compound & space group & method & net magnetization [μB per atom] \\
\hline
InTe$_2$ & Pmma, #51 & r²SCAN+rVV10 & 0.00 \\